{"compound": "Ge dangling bond backed by two Si and one Ge near the interface of SiO2 on relaxed Si0.25Ge0.75(001)", "system": "at a depth of 1.4 Å in the Si0.25Ge0.75 from interface 1", "method": "TASK", "remark": "one site in one model; one charge is only metastable; the same calculation in HSE06 failed its lab check on Si and SiC", "ε(+1/0) − E_VBM, Si0.25Ge0.75 [eV]": -0.32}